According to DFT (r2SCAN), the (N$_{\mathrm{O}}$ + N$_{\mathrm{O}}$) complex in rocksalt MgO has a metastable double donor level (+2/+1) above E$_{v}$ of 1.56 eV, a metastable donor level (+1/0) above E$_{v}$ of 1.26 eV and a metastable acceptor level (0/-1) above E$_{v}$ of 1.44 eV.

At the DD-RSH-CAM level, Si on Ge's site in CaGeSiO5 (C2/c) shows a double donor level (+2/+1) above E$_{v}$ of 0.63 eV, a double donor level (+2/+1) below E$_{c}$ of 7.06 eV, a donor level (+1/0) above E$_{v}$ of 2.09 eV and a donor level (+1/0) below E$_{c}$ of 5.60 eV.

At the hybrid DFT (HSE06) level, the (1 0 1) surface of SrCuSeF (P4/nmm) (Se termination above CuF, from the bulk band edges) shows an EA of 2.42 eV.

According to DFT (r2SCAN), the (10-10) surface of PtCuSn2 (P-3m1) (ending in Sn over PtCu) has a WF of 4.45 eV.

At the hybrid DFT (HSE06) level, the (0 1 0) surface of Rb$_{2}$PtAs$_{2}$ (Cmcm) (Rb termination above 2 As, from the bulk band edges) (remark: The ionisation energy lies outside the usual range, so it may be wrong) shows an EA of 0.67 eV.

According to r2SCAN+rVV10, the (0 0 1) surface of cotunnite-type PbBr$_{2}$ (Pnma) (Br termination above Pb, from the bulk band edges) has an EA of 3.12 eV.

At the r2SCAN with HSE06 band edges level, O vacancy in Lu2Si2O7 (C2/m) (site 2c at 0 0 0.5, in the growth that favours it most) (remark: further charges may be stable) shows a formation energy at the VBM for charge state +2 of -6.50 eV, a formation energy at the VBM for charge state +1 of -1.66 eV and a formation energy at the VBM for charge state 0 of 1.24 eV.

According to r2SCAN+U, the (10-2) surface of Sr2CoF6 (P21/c) (ending in F over F and Sr, from the bulk band edges) has an EA of 2.64 eV.